Calculations on NbPt2 (Immm) with HISS yield an average DOS within approximately ±0.2 eV of the Fermi level of 0.379 states/eV per atom and a mean Fermi speed of 8.526 10⁵ m/s.
With DFT-PBEsol, we obtain for tetragonal As4BiLa5 (I4/mmm) (under uniaxial strain of -3% in the [110] direction) an average DOS within approximately ±0.2 eV of the Fermi level of 0.117 states/eV per atom, an elastic strain energy of 14.97 meV/atom and an axial stress under uniaxial loading (tensile positive) of -5.583 GPa.
Calculations on Hf4Ru3Co (Pmmm) (+1% biaxial strain in the (001) plane, other dimensions held) with DFT-PBEsol yield an average DOS within approximately ±0.2 eV of the Fermi level of 0.534 states/eV per atom, a spin polarization near the Fermi level of 26.18 %, a largest on-site spin moment of 0.625 μ_B, an elastic strain energy of 4.280 meV/atom and a half-trace of the in-plane stress tensor (compression negative) of 4.431 GPa.
Calculations on orthorhombic intermetallic FeRuPtAu5 (Pmm2) with DFT-PBEsol yield an average DOS within approximately ±0.2 eV of the Fermi level of 0.711 states/eV per atom, a spin polarization near the Fermi level of 0.30 %, a Voigt–Reuss–Hill shear modulus of 41.90 GPa, a modulus of elasticity (Hill average) of 117.3 GPa, a largest on-site spin moment of 3.050 μ_B and a Hill-averaged Poisson ratio of 0.400.
Calculations on tetragonal Ba2GeO6Sn (P4/mmm) (using the Ba2SnPbO6 cell parameters) with DFT (r2SCAN) yield an average DOS within approximately ±0.2 eV of the Fermi level of 0.257 states/eV per atom.
With HSE12s, we obtain for orthorhombic intermetallic ScPtAuCu (Pmmm) an average DOS within approximately ±0.2 eV of the Fermi level of 0.394 states/eV per atom and a mean Fermi speed of 6.214 10⁵ m/s.
With MS-B86bl, we obtain for HfPd2In (P4/mmm) (-0.8% biaxial strain in the (001) plane) an average DOS within approximately ±0.2 eV of the Fermi level of 0.477 states/eV per atom, a mean Fermi speed of 4.494 10⁵ m/s, an elastic strain energy of 1.333 meV/atom and a half-trace of the in-plane stress tensor (compression negative) of -1.332 GPa.
With DFT (r2SCAN), we obtain for B2 HfRu (+3% uniaxial deformation along [111], cell otherwise fixed) an average DOS within approximately ±0.2 eV of the Fermi level of 0.184 states/eV per atom, a mean Fermi speed of 7.246 10⁵ m/s, an elastic strain energy of 13.82 meV/atom and an axial stress under uniaxial loading (tensile positive) of 8.805 GPa.
With DFT-PBEsol, we obtain for hexagonal Zr3O (zirconium oxide) (P6322) an average DOS within approximately ±0.2 eV of the Fermi level of 0.717 states/eV per atom, a Voigt–Reuss–Hill shear modulus of 63.64 GPa, a modulus of elasticity (Hill average) of 166.3 GPa, a stiffness matrix element C11 of 213.8 GPa, a stiffness matrix element C12 of 116.8 GPa and a stiffness matrix element C13 of 96.97 GPa.
With rSCAN, we obtain for Hf3Ge2 (P4/mbm) (-3.6% biaxial strain in the (001) plane) an average DOS within approximately ±0.2 eV of the Fermi level of 0.616 states/eV per atom.
With DFT-PBEsol, we obtain for monoclinic Ge2Si3Ti5 (P2/m) an average DOS within approximately ±0.2 eV of the Fermi level of 0.561 states/eV per atom.
Calculations on orthorhombic YB (yttrium boride) (Cmcm) with hybrid DFT (HSE06) yield an average DOS within approximately ±0.2 eV of the Fermi level of 0.481 states/eV per atom and a mean Fermi speed of 4.984 10⁵ m/s.
With PBEsol+SOC, we obtain for tetragonal intermetallic Mn2CuGa (P4/mmm) an average DOS within approximately ±0.2 eV of the Fermi level of 0.848 states/eV per atom, a largest on-site spin moment of 2.718 μ_B and a magnitude of the largest atomic orbital magnetic moment of 0.012 μ_B.
Calculations on triclinic IrPd2Ge4 (iridium palladium germanide) (P-1) (under uniaxial strain of -2% in the [001] direction) with DFT (r2SCAN) yield an average DOS within approximately ±0.2 eV of the Fermi level of 0.298 states/eV per atom, an elastic strain energy of 3.137 meV/atom and an axial stress under uniaxial loading (tensile positive) of -2.899 GPa.
Calculations on rhombohedral intermetallic MnNi2Al4 (R-3m) (using the MnPt2Al4 cell parameters) with DFT-PBEsol yield an average DOS within approximately ±0.2 eV of the Fermi level of 0.672 states/eV per atom, a spin polarization near the Fermi level of -51.33 %, a largest on-site spin moment of 2.498 μ_B and a mL (most magnetic element) of 0.018 μ_B.
Calculations on hexagonal Hf6Bi2As (hafnium bismuth arsenide) (P-62m) (using the Hf6Sb2As cell parameters) with rev-vdW-DF2 yield an average DOS within approximately ±0.2 eV of the Fermi level of 0.692 states/eV per atom.
With DFT (LDA), we obtain for rhombohedral CHfSiW (R3m) (at p = 20 GPa) (remark: doubtful: the average over energy may be far from the value at the Fermi level itself, and can even change the other way) an average DOS within approximately ±0.2 eV of the Fermi level of 0.327 states/eV per atom.
With r2SCAN-L, we obtain for tetragonal intermetallic Fe4Al (I4/m) an average DOS within approximately ±0.2 eV of the Fermi level of 0.557 states/eV per atom, a spin polarization near the Fermi level of -17.62 % and a largest on-site spin moment of 2.339 μ_B.
With DFT (LDA), we obtain for PbCd2SnS4 (Pmmm) an average DOS within approximately ±0.2 eV of the Fermi level of 0.169 states/eV per atom.
With DFT-PBEsol, we obtain for La4RhAg2In (R-3m) (+3% biaxial strain in the (0001) plane, other dimensions held) an average DOS within approximately ±0.2 eV of the Fermi level of 0.827 states/eV per atom, an elastic strain energy of 18.74 meV/atom and a half-trace of the in-plane stress tensor (compression negative) of 3.618 GPa.
With rev-vdW-DF2, we obtain for rhombohedral NSiTi2 (R-3m) an average DOS within approximately ±0.2 eV of the Fermi level of 0.667 states/eV per atom and a mean Fermi speed of 4.079 10⁵ m/s.
Calculations on tetragonal intermetallic MnRh5Cu2 (I4/mmm) (biaxial ε∥ = +1.6%, (100) plane) with DFT (r2SCAN) yield an average DOS within approximately ±0.2 eV of the Fermi level of 1.106 states/eV per atom, a spin polarization near the Fermi level of 38.81 %, a largest on-site spin moment of 3.757 μ_B, an elastic strain energy of 5.111 meV/atom and a half-trace of the in-plane stress tensor (compression negative) of 3.798 GPa.
With DFT-PBEsol, we obtain for MgPt5Pd2 (I4/mmm) an average DOS within approximately ±0.2 eV of the Fermi level of 1.016 states/eV per atom.
With DFT (r2SCAN), we obtain for hexagonal LiK2F6 (lithium potassium fluoride) (P-62m) an average DOS within approximately ±0.2 eV of the Fermi level of 1.736 states/eV per atom.